{"compound": "GeSi2C3", "space_group": "Cmc21", "method": "r2SCAN meta-GGA", "E_form [eV atom⁻¹]": -0.07}
{"compound": "PtIn14Ge6S28", "space_group": "P-1", "method": "r2SCANh", "E_form [eV atom⁻¹]": -0.56}
{"compound": "KSi3As3", "space_group": "Pbam", "method": "r2SCAN meta-GGA", "E_form [eV atom⁻¹]": -0.34}
{"compound": "LuPt3Be2", "space_group": "P6/mmm", "method": "r2SCAN meta-GGA", "E_form [eV atom⁻¹]": -1.01}
{"compound": "TlHf2Se4", "space_group": "Cmcm", "method": "r2SCAN+rVV10", "E_form [eV atom⁻¹]": -1.23}
{"compound": "CsKPd", "space_group": "Pnma", "method": "r2SCAN meta-GGA", "E_form [eV atom⁻¹]": 0.05}
{"compound": "SeO2", "space_group": "Pmc21", "method": "r2SCAN meta-GGA", "E_form [eV atom⁻¹]": -0.70, "measured": "SeO2 (P42/mbc): formation enthalpy -56.4 kcal/mol (298 K)"}
{"compound": "GaCl2F", "space_group": "Immm", "method": "r2SCAN+rVV10", "E_form [eV atom⁻¹]": -1.88}